{"formula": "TlSe-type InTe", "xc": "PBEsol", "G_VRH [GPa]": 16.88, "Young's modulus (Voigt–Reuss–Hill average) [GPa]": 41.65, "elastic modulus C11 [GPa]": 40.26, "elastic modulus C12 [GPa]": 11.45, "elastic modulus C13 [GPa]": 19.34, "elastic modulus C33 [GPa]": 63.50}
{"formula": "ZrNb7", "sg": "P2/m", "xc": "ADP (force field)", "G_VRH [GPa]": 50.25, "Young's modulus (Voigt–Reuss–Hill average) [GPa]": 133.6}